We ran PW91+SOC on zinc-blende SiGe (110) (F-43m, No. 216) (7.9 Å film, hydrogen-capped) and found that its ionization potential is 4.61 eV.

When PtNiGeSi (010) (Pmn2_1, No. 31) (10.8 Å film) is calculated with PET-OMat-S (machine-learned potential), the surface energy is 1.28 J/m².